Relaxed structures from a DFT study of acetic acid adsorbed on hydroxylated tetragonal SrTiO3(001), SrO-ended, with 3.3 OH that bridge two Sr and 3.3 lattice OH per nm²

They can include metastable forms and reference structures, such as a clean host or a free molecule. Learned potentials proposed many of the starting structures, and made any amorphous part.

A slab (C2H20O66Sr24Ti16), relaxed in r2SCAN+rVV10 with the first 52 atoms held:
128
Lattice="11.0046 0 0 0 11.0046 0 0 0 34" pbc="T T F"
H 7.202 3.811 5.001
H 1.052 4.454 5.002
H 1.699 9.312 5
H 6.559 9.95 5.001
O 7.132 3.881 5.954
O 1.125 4.382 5.954
O 1.627 9.383 5.953
O 6.628 9.88 5.954
H 8.071 2.937 6.75
H 2.567 8.441 6.75
H 5.689 10.823 6.749
H 0.185 5.322 6.752
O 5.189 0.32 7.47
O 8.568 2.433 7.471
O 10.689 5.822 7.472
O 3.065 7.939 7.47
Sr 2.659 0.046 7.571
O 10.838 0.168 7.592
O 2.918 2.586 7.591
Sr 0.096 2.71 7.569
Sr 5.461 2.849 7.569
Sr 2.797 5.41 7.571
Sr 8.16 5.549 7.572
O 5.336 5.67 7.591
O 8.421 8.091 7.593
Sr 5.598 8.211 7.57
Sr 10.963 8.352 7.569
Sr 8.299 10.91 7.571
O 6.912 4.096 9.231
O 1.341 4.164 9.23
O 1.41 9.598 9.231
O 6.843 9.667 9.232
Ti 10.989 0.018 9.427
O 6.875 1.38 9.446
Ti 2.769 2.735 9.428
O 9.629 4.127 9.438
Ti 5.487 5.519 9.428
O 1.373 6.882 9.445
Ti 8.273 8.237 9.431
O 4.128 9.629 9.438
Ti 5.491 0.014 9.511
O 1.373 1.379 9.488
Ti 8.268 2.739 9.513
O 4.128 4.127 9.488
Ti 10.993 5.516 9.513
O 6.875 6.882 9.488
Ti 2.765 8.243 9.513
O 9.63 9.63 9.49
O 4.135 1.363 9.721
O 9.615 1.387 9.721
O 4.112 6.889 9.72
O 9.636 6.866 9.723
Sr 0 2.704 11.434
Sr 5.496 2.795 11.441
O 8.15 2.938 11.434
O 0.135 5.31 11.437
O 5.652 5.336 11.42
Sr 2.795 5.497 11.433
Sr 8.2 5.543 11.441
Sr 5.554 8.221 11.431
Sr 10.977 8.308 11.435
O 2.611 8.423 11.41
O 8.089 8.401 11.42
O 0.178 10.89 11.438
O 5.624 10.873 11.422
Sr 8.274 10.939 11.446
Sr 2.712 0.011 11.455
O 2.57 2.885 11.483
O 4.136 6.909 13.144
O 9.666 6.871 13.141
O 4.124 1.415 13.218
O 9.644 1.425 13.16
O 6.874 1.385 13.316
Ti 2.737 2.762 13.331
O 1.421 6.876 13.319
O 6.887 6.881 13.343
Ti 2.752 8.24 13.344
O 9.606 9.629 13.306
Ti 8.222 2.7 13.357
O 4.112 4.134 13.367
Ti 5.511 5.518 13.443
Ti 10.996 5.482 13.37
Ti 8.289 8.197 13.426
O 4.121 9.656 13.352
Ti 5.454 10.985 13.363
Ti 10.974 10.997 13.447
O 1.412 1.378 13.52
O 1.357 4.115 13.621
O 6.93 4.111 13.614
O 9.637 4.166 13.568
O 1.398 9.597 13.619
O 6.826 9.667 13.626
Sr 2.782 5.51 15.213
O 10.721 0.037 15.254
Sr 10.895 2.593 15.349
Sr 5.541 2.842 15.3
O 5.367 5.678 15.259
O 8.426 8.073 15.269
Sr 5.612 8.178 15.294
Sr 10.955 8.385 15.318
Sr 8.236 10.824 15.339
Sr 2.576 0.045 15.434
O 5.202 0.304 15.374
O 8.36 2.325 15.373
Sr 8.245 5.462 15.419
O 0.076 5.928 15.361
O 3.091 8.013 15.353
O 3.093 2.844 15.524
H 8.011 2.884 16.139
H 10.804 5.357 16.136
H 2.57 8.429 16.122
H 5.657 10.791 16.113
C 2.542 2.748 16.832
O 1.643 1.786 16.93
O 1.597 9.251 16.926
O 6.554 9.826 16.935
O 7.061 3.858 16.951
O 10.116 4.264 16.993
O 1.92 4.093 17.067
H 0.997 3.998 17.385
H 4.242 1.721 17.698
H 4.362 3.503 17.802
C 3.679 2.649 17.856
H 7.164 3.77 17.899
H 9.721 4.253 17.866
H 1.639 9.351 17.878
H 6.475 9.899 17.887
H 3.255 2.616 18.859

A slab (C2H20O66Sr24Ti16), relaxed in r2SCAN+rVV10 with the first 52 atoms held:
128
Lattice="11.0046 0 0 0 11.0046 0 0 0 34" pbc="T T F"
H 7.202 3.811 5.001
H 1.052 4.454 5.002
H 1.699 9.312 5
H 6.559 9.95 5.001
O 7.132 3.881 5.954
O 1.125 4.382 5.954
O 1.627 9.383 5.953
O 6.628 9.88 5.954
H 8.071 2.937 6.75
H 2.567 8.441 6.75
H 5.689 10.823 6.749
H 0.185 5.322 6.752
O 5.189 0.32 7.47
O 8.568 2.433 7.471
O 10.689 5.822 7.472
O 3.065 7.939 7.47
Sr 2.659 0.046 7.571
O 10.838 0.168 7.592
O 2.918 2.586 7.591
Sr 0.096 2.71 7.569
Sr 5.461 2.849 7.569
Sr 2.797 5.41 7.571
Sr 8.16 5.549 7.572
O 5.336 5.67 7.591
O 8.421 8.091 7.593
Sr 5.598 8.211 7.57
Sr 10.963 8.352 7.569
Sr 8.299 10.91 7.571
O 6.912 4.096 9.231
O 1.341 4.164 9.23
O 1.41 9.598 9.231
O 6.843 9.667 9.232
Ti 10.989 0.018 9.427
O 6.875 1.38 9.446
Ti 2.769 2.735 9.428
O 9.629 4.127 9.438
Ti 5.487 5.519 9.428
O 1.373 6.882 9.445
Ti 8.273 8.237 9.431
O 4.128 9.629 9.438
Ti 5.491 0.014 9.511
O 1.373 1.379 9.488
Ti 8.268 2.739 9.513
O 4.128 4.127 9.488
Ti 10.993 5.516 9.513
O 6.875 6.882 9.488
Ti 2.765 8.243 9.513
O 9.63 9.63 9.49
O 4.135 1.363 9.721
O 9.615 1.387 9.721
O 4.112 6.889 9.72
O 9.636 6.866 9.723
Sr 2.697 0.046 11.421
Sr 0.047 2.716 11.427
Sr 5.474 2.801 11.433
O 2.604 2.928 11.415
O 8.124 2.914 11.429
O 0.137 5.347 11.43
O 5.649 5.357 11.432
Sr 2.787 5.458 11.438
Sr 8.203 5.529 11.436
Sr 5.549 8.209 11.434
Sr 10.958 8.309 11.438
O 2.623 8.417 11.444
O 8.101 8.428 11.436
O 0.151 10.836 11.428
O 5.629 10.82 11.437
Sr 8.293 10.958 11.445
O 4.114 1.34 13.149
O 9.626 1.38 13.138
O 9.632 6.867 13.144
O 4.095 6.89 13.207
O 1.377 1.407 13.316
O 6.849 1.403 13.33
O 4.144 4.121 13.343
Ti 10.991 5.514 13.35
O 6.856 6.886 13.348
Ti 2.739 8.266 13.337
Ti 5.534 0.027 13.359
Ti 10.986 0.025 13.442
Ti 2.77 2.749 13.404
Ti 8.277 2.719 13.363
O 9.635 4.112 13.449
Ti 5.486 5.508 13.433
O 1.364 6.886 13.405
Ti 8.257 8.232 13.434
O 9.638 9.628 13.441
O 4.128 9.605 13.519
O 6.928 4.099 13.639
O 1.35 4.178 13.613
O 1.411 9.606 13.602
O 6.857 9.682 13.655
Sr 2.736 0.143 15.176
O 2.923 2.633 15.249
O 0 0.206 15.269
Sr 0.107 2.712 15.294
Sr 5.479 2.88 15.316
Sr 2.78 5.393 15.3
Sr 8.157 5.549 15.309
O 5.333 5.641 15.279
O 8.364 8.044 15.257
Sr 5.539 8.169 15.25
Sr 10.931 8.312 15.305
O 5.262 0.387 15.389
O 8.548 2.329 15.38
O 10.691 5.812 15.386
O 2.851 7.927 15.5
Sr 8.353 10.723 15.521
H 8.089 2.865 16.1
H 0.179 5.317 16.121
H 5.635 10.833 16.134
H 2.743 8.525 16.259
O 7.194 3.859 16.91
O 1.108 4.384 16.908
O 6.416 9.744 16.94
O 10.023 9.574 17.334
O 2.569 9.926 17.423
H 9.315 1.319 17.882
H 7.258 3.796 17.864
H 1.048 4.418 17.864
H 6.524 9.671 17.889
H 1.68 10.154 17.938
H 3.267 9.904 18.083
C 10.369 10.479 18.143
H 8.309 0.027 18.561
C 9.306 0.47 18.578
O 0.518 10.66 18.605
H 9.524 0.868 19.566

A slab (C2H20O66Sr24Ti16), relaxed in r2SCAN+rVV10 with the first 52 atoms held:
128
Lattice="11.0046 0 0 0 11.0046 0 0 0 34" pbc="T T F"
H 7.202 3.811 5.001
H 1.052 4.454 5.002
H 1.699 9.312 5
H 6.559 9.95 5.001
O 7.132 3.881 5.954
O 1.125 4.382 5.954
O 1.627 9.383 5.953
O 6.628 9.88 5.954
H 8.071 2.937 6.75
H 2.567 8.441 6.75
H 5.689 10.823 6.749
H 0.185 5.322 6.752
O 5.189 0.32 7.47
O 8.568 2.433 7.471
O 10.689 5.822 7.472
O 3.065 7.939 7.47
Sr 2.659 0.046 7.571
O 10.838 0.168 7.592
O 2.918 2.586 7.591
Sr 0.096 2.71 7.569
Sr 5.461 2.849 7.569
Sr 2.797 5.41 7.571
Sr 8.16 5.549 7.572
O 5.336 5.67 7.591
O 8.421 8.091 7.593
Sr 5.598 8.211 7.57
Sr 10.963 8.352 7.569
Sr 8.299 10.91 7.571
O 6.912 4.096 9.231
O 1.341 4.164 9.23
O 1.41 9.598 9.231
O 6.843 9.667 9.232
Ti 10.989 0.018 9.427
O 6.875 1.38 9.446
Ti 2.769 2.735 9.428
O 9.629 4.127 9.438
Ti 5.487 5.519 9.428
O 1.373 6.882 9.445
Ti 8.273 8.237 9.431
O 4.128 9.629 9.438
Ti 5.491 0.014 9.511
O 1.373 1.379 9.488
Ti 8.268 2.739 9.513
O 4.128 4.127 9.488
Ti 10.993 5.516 9.513
O 6.875 6.882 9.488
Ti 2.765 8.243 9.513
O 9.63 9.63 9.49
O 4.135 1.363 9.721
O 9.615 1.387 9.721
O 4.112 6.889 9.72
O 9.636 6.866 9.723
Sr 2.701 0.027 11.435
Sr 0.047 2.706 11.435
Sr 5.456 2.805 11.437
O 2.599 2.925 11.435
O 8.124 2.914 11.444
O 0.127 5.317 11.437
O 5.652 5.333 11.428
Sr 2.792 5.455 11.444
Sr 8.2 5.547 11.421
Sr 5.55 8.218 11.426
Sr 10.978 8.303 11.434
O 2.622 8.418 11.429
O 8.104 8.431 11.417
O 5.638 10.85 11.431
O 0.147 10.86 11.433
Sr 8.289 10.96 11.438
O 4.128 1.364 13.145
O 9.614 6.843 13.148
O 4.122 6.882 13.138
O 9.595 1.387 13.209
Ti 5.491 0.011 13.349
O 1.353 1.385 13.348
Ti 8.243 2.763 13.337
O 1.345 6.906 13.33
O 6.879 6.909 13.317
O 9.645 9.624 13.343
Ti 10.99 0.003 13.432
O 6.865 1.384 13.407
Ti 2.756 2.728 13.433
O 4.134 4.126 13.441
Ti 0.034 5.529 13.36
Ti 5.485 5.526 13.443
Ti 2.777 8.221 13.363
Ti 8.274 8.249 13.405
O 9.63 4.103 13.518
O 4.131 9.614 13.451
O 6.912 4.103 13.604
O 1.424 9.602 13.638
O 6.851 9.681 13.615
O 1.354 4.181 13.656
Sr 0.037 2.665 15.25
Sr 8.238 5.644 15.177
O 8.425 8.134 15.25
Sr 2.655 0.047 15.309
O 10.835 0.139 15.279
O 2.86 2.542 15.257
Sr 5.428 2.807 15.304
O 5.5 5.709 15.27
Sr 5.61 8.214 15.295
Sr 10.982 8.382 15.316
Sr 8.284 10.895 15.3
O 5.188 0.31 15.387
O 10.763 5.89 15.389
O 3.044 7.83 15.381
O 8.355 2.425 15.501
Sr 2.852 5.218 15.522
H 0.133 5.329 16.132
H 2.586 8.367 16.1
H 5.682 10.819 16.121
H 8.239 3.024 16.259
O 0.91 4.241 16.94
O 1.693 9.361 16.91
O 6.612 9.888 16.909
O 4.518 4.067 17.335
O 8.056 4.422 17.423
H 1.009 4.177 17.89
H 7.168 4.651 17.941
H 3.797 6.812 17.885
H 1.754 9.302 17.865
H 6.551 9.925 17.864
H 8.755 4.394 18.082
C 4.858 4.971 18.147
O 6.01 5.155 18.613
H 2.796 5.516 18.562
C 3.791 5.963 18.58
H 4.008 6.362 19.569

A slab (C2H20O66Sr24Ti16), relaxed in r2SCAN+rVV10 with the first 52 atoms held:
128
Lattice="11.0046 0 0 0 11.0046 0 0 0 34" pbc="T T F"
H 7.202 3.811 5.001
H 1.052 4.454 5.002
H 1.699 9.312 5
H 6.559 9.95 5.001
O 7.132 3.881 5.954
O 1.125 4.382 5.954
O 1.627 9.383 5.953
O 6.628 9.88 5.954
H 8.071 2.937 6.75
H 2.567 8.441 6.75
H 5.689 10.823 6.749
H 0.185 5.322 6.752
O 5.189 0.32 7.47
O 8.568 2.433 7.471
O 10.689 5.822 7.472
O 3.065 7.939 7.47
Sr 2.659 0.046 7.571
O 10.838 0.168 7.592
O 2.918 2.586 7.591
Sr 0.096 2.71 7.569
Sr 5.461 2.849 7.569
Sr 2.797 5.41 7.571
Sr 8.16 5.549 7.572
O 5.336 5.67 7.591
O 8.421 8.091 7.593
Sr 5.598 8.211 7.57
Sr 10.963 8.352 7.569
Sr 8.299 10.91 7.571
O 6.912 4.096 9.231
O 1.341 4.164 9.23
O 1.41 9.598 9.231
O 6.843 9.667 9.232
Ti 10.989 0.018 9.427
O 6.875 1.38 9.446
Ti 2.769 2.735 9.428
O 9.629 4.127 9.438
Ti 5.487 5.519 9.428
O 1.373 6.882 9.445
Ti 8.273 8.237 9.431
O 4.128 9.629 9.438
Ti 5.491 0.014 9.511
O 1.373 1.379 9.488
Ti 8.268 2.739 9.513
O 4.128 4.127 9.488
Ti 10.993 5.516 9.513
O 6.875 6.882 9.488
Ti 2.765 8.243 9.513
O 9.63 9.63 9.49
O 4.135 1.363 9.721
O 9.615 1.387 9.721
O 4.112 6.889 9.72
O 9.636 6.866 9.723
Sr 2.749 0.038 11.433
Sr 0.043 2.753 11.444
Sr 5.468 2.803 11.431
O 2.574 2.889 11.429
O 8.118 2.881 11.423
O 5.649 5.345 11.421
O 0.18 5.396 11.433
Sr 2.792 5.446 11.444
Sr 8.192 5.533 11.446
Sr 5.568 8.22 11.433
Sr 10.968 8.248 11.428
O 2.556 8.398 11.431
O 8.128 8.43 11.437
O 5.67 10.869 11.41
Sr 8.261 10.958 11.45
O 0.135 10.837 11.48
O 4.159 1.397 13.149
O 4.134 6.931 13.129
O 9.683 6.905 13.144
O 9.664 1.393 13.224
O 4.109 4.145 13.344
O 9.615 4.143 13.337
O 6.891 6.848 13.335
O 4.103 9.696 13.299
Ti 0.016 10.966 13.316
Ti 5.483 10.99 13.338
O 1.375 1.345 13.419
O 6.908 1.362 13.364
Ti 2.768 2.739 13.45
Ti 8.237 2.705 13.351
Ti 5.458 5.518 13.431
Ti 10.962 5.482 13.374
Ti 2.757 8.218 13.373
Ti 8.275 8.213 13.463
O 9.606 9.681 13.492
O 6.892 4.074 13.616
O 1.334 4.16 13.612
O 1.426 6.882 13.566
O 1.331 9.613 13.626
O 6.822 9.64 13.626
Sr 2.752 10.989 15.244
O 2.933 2.627 15.274
Sr 0.042 2.756 15.267
Sr 5.441 2.844 15.287
Sr 8.098 5.489 15.32
O 5.312 5.668 15.267
O 8.339 7.991 15.271
Sr 5.629 8.181 15.319
O 3.167 8.369 15.325
O 5.256 0.327 15.357
O 8.52 2.47 15.381
O 10.597 5.669 15.354
Sr 10.971 8.197 15.422
Sr 8.245 10.883 15.364
O 10.868 0.293 15.544
Sr 2.713 5.376 15.454
H 8.017 2.936 16.125
H 0.124 5.207 16.097
H 2.584 7.944 16.057
H 5.676 10.794 16.114
C 0.14 10.835 16.832
O 7.064 3.834 16.94
O 0.963 4.229 16.927
O 1.708 7.096 16.933
O 6.511 9.841 16.935
O 1.185 10.048 16.91
O 9.86 9.995 17.12
H 0.953 1.654 17.69
H 1.764 7.627 17.73
H 10.184 1.541 17.807
H 0.996 4.704 17.759
C 0.112 0.97 17.854
H 7.144 3.767 17.892
H 6.482 9.941 17.887
H 9.91 9.682 18.028
H 0.223 0.567 18.861

A slab (C2H20O66Sr24Ti16), relaxed in r2SCAN+rVV10 with the first 52 atoms held:
128
Lattice="11.0046 0 0 0 11.0046 0 0 0 34" pbc="T T F"
H 7.202 3.811 5.001
H 1.052 4.454 5.002
H 1.699 9.312 5
H 6.559 9.95 5.001
O 7.132 3.881 5.954
O 1.125 4.382 5.954
O 1.627 9.383 5.953
O 6.628 9.88 5.954
H 8.071 2.937 6.75
H 2.567 8.441 6.75
H 5.689 10.823 6.749
H 0.185 5.322 6.752
O 5.189 0.32 7.47
O 8.568 2.433 7.471
O 10.689 5.822 7.472
O 3.065 7.939 7.47
Sr 2.659 0.046 7.571
O 10.838 0.168 7.592
O 2.918 2.586 7.591
Sr 0.096 2.71 7.569
Sr 5.461 2.849 7.569
Sr 2.797 5.41 7.571
Sr 8.16 5.549 7.572
O 5.336 5.67 7.591
O 8.421 8.091 7.593
Sr 5.598 8.211 7.57
Sr 10.963 8.352 7.569
Sr 8.299 10.91 7.571
O 6.912 4.096 9.231
O 1.341 4.164 9.23
O 1.41 9.598 9.231
O 6.843 9.667 9.232
Ti 10.989 0.018 9.427
O 6.875 1.38 9.446
Ti 2.769 2.735 9.428
O 9.629 4.127 9.438
Ti 5.487 5.519 9.428
O 1.373 6.882 9.445
Ti 8.273 8.237 9.431
O 4.128 9.629 9.438
Ti 5.491 0.014 9.511
O 1.373 1.379 9.488
Ti 8.268 2.739 9.513
O 4.128 4.127 9.488
Ti 10.993 5.516 9.513
O 6.875 6.882 9.488
Ti 2.765 8.243 9.513
O 9.63 9.63 9.49
O 4.135 1.363 9.721
O 9.615 1.387 9.721
O 4.112 6.889 9.72
O 9.636 6.866 9.723
Sr 2.743 0.044 11.436
Sr 0.044 2.764 11.439
Sr 5.469 2.802 11.435
O 2.587 2.904 11.426
O 8.112 2.892 11.416
O 5.66 5.345 11.427
O 0.157 5.372 11.424
Sr 2.782 5.454 11.438
Sr 8.207 5.533 11.44
Sr 5.556 8.224 11.438
Sr 10.963 8.259 11.434
O 2.595 8.408 11.434
O 8.12 8.431 11.437
O 5.633 10.847 11.424
Sr 8.244 10.966 11.44
O 0.162 10.817 11.469
O 4.148 1.378 13.143
O 9.652 1.371 13.127
O 9.655 6.888 13.147
O 4.126 6.896 13.154
Ti 10.981 0.029 13.314
Ti 5.479 0.023 13.362
O 1.387 1.347 13.366
O 6.896 1.354 13.374
Ti 2.747 2.744 13.445
Ti 8.256 2.738 13.364
O 4.125 4.13 13.364
O 9.621 4.136 13.364
Ti 5.478 5.522 13.414
Ti 10.974 5.504 13.368
O 1.38 6.873 13.441
O 6.895 6.862 13.353
Ti 2.741 8.256 13.359
O 4.111 9.648 13.424
Ti 8.252 8.242 13.452
O 9.637 9.661 13.454
O 6.911 4.072 13.611
O 1.342 4.16 13.618
O 1.391 9.588 13.64
O 6.826 9.643 13.621
Sr 2.66 0.043 15.303
O 8.555 2.448 15.324
O 2.905 2.591 15.271
Sr 5.441 2.868 15.309
Sr 2.831 5.447 15.283
Sr 8.123 5.532 15.319
O 5.371 5.647 15.264
O 8.398 8.069 15.278
Sr 5.569 8.182 15.291
Sr 10.941 8.289 15.282
O 10.985 0.238 15.362
O 5.225 0.355 15.38
O 10.643 5.754 15.379
O 3.056 7.97 15.388
Sr 8.21 10.895 15.389
Sr 0.119 2.8 15.459
H 8.066 2.924 16.081
H 0.224 5.365 16.129
H 2.534 8.452 16.112
H 5.638 10.809 16.131
H 10.691 0.111 16.287
O 7.145 3.811 16.909
O 1.258 4.638 16.911
O 1.564 9.372 16.873
O 6.439 9.787 16.895
O 9.401 0.199 17.583
O 10.548 2.108 17.796
H 7.307 3.704 17.848
H 1.045 4.393 17.813
H 1.592 9.319 17.83
H 6.685 9.889 17.816
C 9.671 1.294 18.17
H 7.8 1.5 19.197
C 8.864 1.611 19.413
H 9.076 2.612 19.78
H 9.105 0.882 20.189

A slab (C2H20O66Sr24Ti16), relaxed in r2SCAN+rVV10 with the first 52 atoms held:
128
Lattice="11.0046 0 0 0 11.0046 0 0 0 34" pbc="T T F"
H 7.202 3.811 5.001
H 1.052 4.454 5.002
H 1.699 9.312 5
H 6.559 9.95 5.001
O 7.132 3.881 5.954
O 1.125 4.382 5.954
O 1.627 9.383 5.953
O 6.628 9.88 5.954
H 8.071 2.937 6.75
H 2.567 8.441 6.75
H 5.689 10.823 6.749
H 0.185 5.322 6.752
O 5.189 0.32 7.47
O 8.568 2.433 7.471
O 10.689 5.822 7.472
O 3.065 7.939 7.47
Sr 2.659 0.046 7.571
O 10.838 0.168 7.592
O 2.918 2.586 7.591
Sr 0.096 2.71 7.569
Sr 5.461 2.849 7.569
Sr 2.797 5.41 7.571
Sr 8.16 5.549 7.572
O 5.336 5.67 7.591
O 8.421 8.091 7.593
Sr 5.598 8.211 7.57
Sr 10.963 8.352 7.569
Sr 8.299 10.91 7.571
O 6.912 4.096 9.231
O 1.341 4.164 9.23
O 1.41 9.598 9.231
O 6.843 9.667 9.232
Ti 10.989 0.018 9.427
O 6.875 1.38 9.446
Ti 2.769 2.735 9.428
O 9.629 4.127 9.438
Ti 5.487 5.519 9.428
O 1.373 6.882 9.445
Ti 8.273 8.237 9.431
O 4.128 9.629 9.438
Ti 5.491 0.014 9.511
O 1.373 1.379 9.488
Ti 8.268 2.739 9.513
O 4.128 4.127 9.488
Ti 10.993 5.516 9.513
O 6.875 6.882 9.488
Ti 2.765 8.243 9.513
O 9.63 9.63 9.49
O 4.135 1.363 9.721
O 9.615 1.387 9.721
O 4.112 6.889 9.72
O 9.636 6.866 9.723
Sr 2.743 0.044 11.436
Sr 0.044 2.764 11.44
Sr 5.47 2.802 11.435
O 2.587 2.905 11.426
O 8.111 2.891 11.416
O 5.66 5.345 11.428
O 0.156 5.371 11.425
Sr 2.783 5.454 11.438
Sr 8.207 5.533 11.44
Sr 5.556 8.224 11.438
Sr 10.963 8.259 11.434
O 2.595 8.407 11.434
O 8.12 8.431 11.437
O 5.633 10.846 11.424
Sr 8.244 10.966 11.439
O 0.162 10.816 11.468
O 4.147 1.377 13.143
O 9.651 1.369 13.126
O 9.654 6.886 13.148
O 4.125 6.895 13.155
Ti 10.981 0.029 13.313
Ti 5.482 0.025 13.362
O 1.386 1.347 13.364
O 6.895 1.354 13.374
Ti 2.747 2.744 13.445
Ti 8.259 2.74 13.364
O 4.125 4.129 13.364
O 9.62 4.135 13.364
Ti 5.479 5.521 13.415
Ti 10.976 5.506 13.368
O 1.379 6.871 13.441
O 6.895 6.862 13.353
Ti 2.744 8.258 13.359
O 4.11 9.646 13.424
Ti 8.253 8.242 13.452
O 9.637 9.66 13.454
O 6.911 4.072 13.612
O 1.341 4.159 13.618
O 1.391 9.587 13.639
O 6.826 9.642 13.622
Sr 2.66 0.043 15.302
O 8.556 2.446 15.324
O 2.905 2.59 15.27
Sr 5.442 2.868 15.31
Sr 2.831 5.447 15.282
Sr 8.123 5.532 15.319
O 5.371 5.646 15.264
O 8.398 8.069 15.278
Sr 5.57 8.182 15.292
Sr 10.942 8.288 15.282
O 10.987 0.238 15.359
O 5.224 0.354 15.38
O 10.643 5.753 15.379
O 3.056 7.969 15.389
Sr 8.212 10.894 15.39
Sr 0.12 2.799 15.46
H 8.068 2.922 16.081
H 0.224 5.365 16.13
H 2.534 8.452 16.112
H 5.638 10.809 16.131
H 10.693 0.105 16.283
O 7.147 3.81 16.91
O 1.258 4.637 16.912
O 1.563 9.373 16.873
O 6.44 9.788 16.895
O 9.412 0.179 17.582
O 10.559 2.089 17.796
H 7.309 3.703 17.849
H 1.05 4.395 17.816
H 1.59 9.321 17.829
H 6.685 9.89 17.816
C 9.699 1.262 18.183
H 7.863 1.464 19.27
C 8.935 1.546 19.46
H 9.175 2.529 19.858
H 9.182 0.784 20.201

A slab (C2H20O66Sr24Ti16), relaxed in r2SCAN+rVV10 with the first 52 atoms held:
128
Lattice="11.0046 0 0 0 11.0046 0 0 0 34" pbc="T T F"
H 7.202 3.811 5.001
H 1.052 4.454 5.002
H 1.699 9.312 5
H 6.559 9.95 5.001
O 7.132 3.881 5.954
O 1.125 4.382 5.954
O 1.627 9.383 5.953
O 6.628 9.88 5.954
H 8.071 2.937 6.75
H 2.567 8.441 6.75
H 5.689 10.823 6.749
H 0.185 5.322 6.752
O 5.189 0.32 7.47
O 8.568 2.433 7.471
O 10.689 5.822 7.472
O 3.065 7.939 7.47
Sr 2.659 0.046 7.571
O 10.838 0.168 7.592
O 2.918 2.586 7.591
Sr 0.096 2.71 7.569
Sr 5.461 2.849 7.569
Sr 2.797 5.41 7.571
Sr 8.16 5.549 7.572
O 5.336 5.67 7.591
O 8.421 8.091 7.593
Sr 5.598 8.211 7.57
Sr 10.963 8.352 7.569
Sr 8.299 10.91 7.571
O 6.912 4.096 9.231
O 1.341 4.164 9.23
O 1.41 9.598 9.231
O 6.843 9.667 9.232
Ti 10.989 0.018 9.427
O 6.875 1.38 9.446
Ti 2.769 2.735 9.428
O 9.629 4.127 9.438
Ti 5.487 5.519 9.428
O 1.373 6.882 9.445
Ti 8.273 8.237 9.431
O 4.128 9.629 9.438
Ti 5.491 0.014 9.511
O 1.373 1.379 9.488
Ti 8.268 2.739 9.513
O 4.128 4.127 9.488
Ti 10.993 5.516 9.513
O 6.875 6.882 9.488
Ti 2.765 8.243 9.513
O 9.63 9.63 9.49
O 4.135 1.363 9.721
O 9.615 1.387 9.721
O 4.112 6.889 9.72
O 9.636 6.866 9.723
Sr 2.701 0.04 11.439
Sr 8.293 0 11.429
Sr 0.044 2.727 11.431
Sr 5.474 2.798 11.434
O 2.585 2.901 11.422
O 8.094 2.883 11.423
O 0.132 5.373 11.422
O 5.696 5.371 11.43
Sr 2.769 5.453 11.44
Sr 5.498 8.208 11.445
Sr 0 8.299 11.441
O 2.622 8.409 11.414
O 0.154 10.847 11.42
O 5.67 10.846 11.446
Sr 8.218 5.506 11.452
O 8.058 8.414 11.482
O 9.604 1.36 13.141
O 4.128 1.332 13.18
O 4.093 6.857 13.15
O 9.584 6.882 13.186
O 1.358 1.416 13.35
O 4.157 4.083 13.293
O 9.681 4.095 13.337
Ti 8.247 8.26 13.34
Ti 11.004 0.036 13.415
Ti 2.777 2.76 13.419
Ti 8.289 2.792 13.368
Ti 5.479 5.516 13.435
Ti 10.996 5.536 13.373
O 1.314 6.928 13.351
Ti 2.764 8.251 13.354
O 4.151 9.595 13.417
O 9.639 9.613 13.372
Ti 5.511 11.002 13.369
O 6.87 1.382 13.46
O 6.862 6.918 13.5
O 6.958 4.116 13.62
O 1.379 4.222 13.636
O 1.439 9.637 13.585
O 6.879 9.657 13.691
Sr 8.373 0.026 15.215
O 5.281 5.502 15.239
Sr 2.663 0.08 15.29
O 10.891 0.169 15.259
O 2.905 2.618 15.265
Sr 0.135 2.732 15.299
Sr 5.439 2.811 15.264
O 2.921 7.921 15.324
Sr 0.051 8.37 15.303
O 5.186 0.252 15.429
O 8.642 2.521 15.366
Sr 2.819 5.397 15.42
O 10.667 5.805 15.372
Sr 5.465 8.14 15.429
O 8.573 8.148 15.438
Sr 8.039 5.581 15.518
H 8.063 2.909 16.118
H 0.158 5.317 16.106
H 2.539 8.478 16.1
H 8.006 8.562 16.125
H 5.767 10.786 16.088
O 6.909 9.835 16.788
O 7.054 3.634 16.923
O 1.077 4.386 16.936
O 1.732 9.421 16.922
O 6.833 6.818 17.341
O 4.658 7.159 17.665
H 6.824 9.644 17.725
H 1.937 9.241 17.841
H 7.159 3.648 17.875
H 1.004 4.483 17.886
C 5.753 6.631 17.985
H 5.332 4.765 18.904
C 5.78 5.719 19.192
H 6.797 5.541 19.537
H 5.173 6.137 19.995
